Computed values

formula & space group & system & functional & result & lab value \\
\hline
brannerite-type zinc metavanadate & C2/m, No. 12 & - & DFT (r2SCAN) & density 4.36 g/cm³; energy above competing phases 5 meV/atom; cohesive energy 5.43 eV/atom & ZnV2O6 (C2): density 4.35 g/cm³ \\
W4Sb(N2)(N3)23 & P1 & - & HSE06+D3 & calculated band gap with spin-orbit coupling 1.15 eV; density 2.74 g/cm³; energy above competing phases 779 meV/atom & - \\
cubic K$_{4}$SnO & F$\bar{4}$3m, No. 216 & - & DFT (r2SCAN) & density 2.34 g/cm³; energy above competing phases 113 meV/atom; cohesive energy 2.21 eV/atom; states at Fermi level 0.38 per eV per atom & - \\
hexagonal ZrNiAs & P$\bar{6}$m2, No. 187 & - & OFR2 & volume 15.8 Å³/atom & - \\
monoclinic ordered Bi$_{2}$Te$_{0.5}$Se$_{2.5}$ & P2/m, No. 10 & - & hybrid DFT (HSE06) & calculated band gap 0.95 eV & - \\
orthorhombic VW & Cmmm, No. 65 & (041) facet & DFT (r2SCAN) & work function 3.93 eV & - \\
AgZn3ScO5 & R3m & - & DFT (r2SCAN) & density 5.64 g/cm³; energy above competing phases 2 meV/atom; cohesive energy 4.51 eV/atom & - \\
tetragonal Hf$_{15}$Te$_{16}$ & I4mm, No. 107 & - & r2SCAN+rVV10 & density 9.85 g/cm³; energy above competing phases 16 meV/atom; cohesive energy 5.34 eV/atom; states at Fermi level 0.35 per eV per atom & - \\
tetragonal Mg$_{2}$TiIr$_{2}$ & I4/mmm, No. 139 & - & DFT (r2SCAN) & shear modulus 84 GPa; Young's modulus 202 GPa & - \\
rhombohedral Ba$_{9}$Pd$_{6}$O$_{2}$ & R$\bar{3}$, No. 148 & face: (0 0 1) & DFT (r2SCAN) & surface energy of the lowest termination of (001) 0.33 J/m²; work function of the lowest termination of (001) 2.33 eV & - \\
triclinic Cs$_{8}$Co$_{3}$FeW$_{3}$ReN$_{14}$ & P1, No. 1 & - & DFT (r2SCAN) & formation energy -0.41 eV/atom & - \\
HfSe2I2 & C2/m & (101) surface & r2SCAN+rVV10 & surface energy 0.23 J/m2 & - \\